Q: What does HSE06 give for an O vacancy with added H near the interface of amorphous HfO2 on amorphous SiO2 (1.5 Å into the amorphous SiO2 from interface 1) (remark: one site in one model; a metastable level; this method missed its lab check)?
A: The (+1/0) charge transition level above the VBM of amorphous HfO₂ is 4.81 eV.